gaseous ZnMe2(NMe3), name: dimethyl(trimethylamine)zinc by PBE0-D3(BJ)//ωB97X-D3(BJ) (remark: not checked against measurements) => vertical ionization potential 8.28 eV, AIE 7.36 eV
gaseous MoO2F2, name: difluorodioxomolybdenum by ωB97M-V//ωB97X-D3(BJ) (remark: not checked against measurements) => vertical ionization potential 12.47 eV, AIE 12.10 eV, E(neutral) − E(anion) with both at the neutral equilibrium geometry 1.20 eV, electron affinity (adiabatic) 2.19 eV, vertical detachment energy (VDE) of the anion 2.98 eV